Formula; Space group; Case; Method; Remark; Average DOS within approximately ±0.2 eV of the Fermi level [states/eV per atom]
AuIn2Sn2Sb; R-3m; (11-20) surface, 10.8 Å film; HSEsol; doubtful; 0.446
(10-10) LaCu3Ge2 surface; No. 194; 10.6-Å-thick slab; r2SCAN; -; 0.515